Simulation summary

When tetragonal Ba₂FeBe₃As₄ in P4/nmm, #129 is calculated with r²SCAN, the crystal density is 5.40 g/cm3, the energy above the convex hull of competing phases is 4 meV atom⁻¹, the cohesive energy per atom is 3.91 eV per atom and the total DOS at the Fermi energy is 0.04 per eV per atom.